DFT results

O vacancy in the near-interface region of SiO2 on strained Si0.5Ge0.5(001) (matched to Si), 0.9 Å into the Si0.5Ge0.5 from interface 1, total charge 0, reaction: Si-Si + H2 → Si-H + H-Si / HISS (remark: one path at one site in one model; not checked against measurements) / ETS − E(site⁰) − E(H2, gas) 1.68 eV / energy of the final state with respect to the neutral site plus free H2 -0.67 eV